Calculated properties

[ωB97X-D3(BJ)] homogeneous gas reaction in which IrH2F4 and SiH4 swap ligands to yield IrH3F3 and SiH3F (remark: a species has a lower, rearranged form; a species is a high-lying quartet, not what would really form): Ir-H distance (new bond in the first product) = 1.58 Å, Ir-H Mayer bond order (new bond in the first product) = 0.85, Hirshfeld charge on the Ir in the first product = 0.54 e
[ωB97X-D3(BJ)] the gas-phase abstraction IrH(PF3)4 + CH3 → Ir(PF3)4 + CH4: Ir-H distance (reacting bond in the first reactant) = 1.63 Å, Ir-H Mayer bond order (reacting bond in the first reactant) = 0.72, Hirshfeld charge on the Ir in the first reactant = -0.23 e